DFT results

| compound | system | theory | E<sub>mix</sub> (reference: AsSbCl<sub>3</sub>I<sub>3</sub> and AsSbBr<sub>3</sub>I<sub>3</sub> sheets of the same type) [meV atom⁻¹] |
|---|---|---|---|
| As<sub>2</sub>Sb<sub>2</sub>Br<sub>3</sub>Cl<sub>3</sub>I<sub>6</sub> | 2D slab | DFT (r2SCAN) | 0.976 |